Q: What does r²SCAN give for an O atom (bonded to 2 In and 1 Ga; 2.70 Å from the defect) at interstitial H (charge +1; as a hydroxyl; nearest metals In at 2.6 Å, Ga at 2.7 Å, Zn at 2.7 Å, Zn at 2.8 Å and Ga at 3.0 Å) in amorphous-phase InGaZnO4 (remark: such values missed their lab check; a learned potential made the glass)?
A: The quadrupole coupling C_Q of ¹⁷O is 4.92 MHz and the field-gradient asymmetry η is 0.53.